Within r2SCAN, tetragonal intermetallic Sr₂Rh₄GaSn₃ (space group P-4m2) is found to have a DOS at EF with SOC of 0.49 per eV per atom. Ac4AuS7 (space group C2/m) was studied in r2SCAN+rVV10, where its DOS at EF with SOC equals 0.03 per eV per atom. monoclinic intermetallic CuAu₃Al₂ (space group C2/m) was studied in r2SCAN, where its DOS at EF with SOC equals 0.28 per eV per atom. Within r2SCAN, orthorhombic intermetallic ScHf₂Zr₇ (space group Immm) is found to have a DOS at EF with SOC of 0.94 per eV per atom and a cohesive energy with SOC of 5.46 eV/atom. Within r2SCAN+rVV10, Ba2MgIn2Bi4 (space group C2/m) is found to have a DOS at EF with SOC of 0.27 per eV per atom. tetragonal intermetallic Cr₂RuPt₉ (space group P4/mmm) was studied in r2SCAN, where its DOS at EF with SOC equals 1.20 per eV per atom and its cohesive energy with SOC equals 5.14 eV/atom. tetragonal hafnium vanadium antimonide Hf₅VSb₂ (space group I4/mcm) was studied in r2SCAN, where its DOS at EF with SOC equals 0.77 per eV per atom. tetragonal intermetallic Hf₄CuAu (space group P4/mmm) was studied in r2SCAN, where its DOS at EF with SOC equals 0.39 per eV per atom.